- MnGa4 (Im-3m): DFT (PBEsol) formation energy from the elements -0.20 eV atom⁻¹
- MnRh2Al3 (P4/mmm): SevenNet-0 (machine-learned potential) lowest zone-center optical phonon frequency (negative if imaginary) 101.4 cm^-1
- SrTlGaP2 (C2/m): DFT (r2SCAN) maximum phonon frequency at Γ (simulation cell) 312.2 cm^-1, mixing energy relative to SrGa2P2 and SrTl2P2 in the R-3m structure -6.055 meV per atom
- Y6InAgZn4 (I4/mmm): r2SCAN+SOC mean atomic volume 23.5 Å³ per atom
- Cs2SI2Cl2Br2 (Fmmm): DFT-LDA calculated energy band gap 0.88 eV
- InGa6P7 (R3m), -1% biaxial strain in the (0001) plane: DFT (PBEsol) E_strained − E_unstrained 2.421 meV per atom, avg. in-plane stress (+ = tension) -1.891 GPa
- CsRb2Ir3S6 (Cm): DFT (PBEsol) formation energy from the elements -0.74 eV atom⁻¹
- Be3ZnO4 (I-42m): hybrid DFT (HSE06) calculated direct gap Eg,dir 6.238 eV
- Ba2SrCl6 (P-62m): DFT (PBEsol) K0 40 GPa
- Rb2NaLiBr4 (P4mm): WC harmonic mean of the directional hole effective masses 0.941 m0, maximum phonon frequency at Γ (simulation cell) 335.3 cm^-1
- CoMo (Pm-3m): hybrid DFT (HSE06) (remark: not the ground state) calculated energy band gap 0.00 eV
- BeHgMgSe3 (Imm2): r2SCAN+rVV10 effective mass of electrons 0.15 m0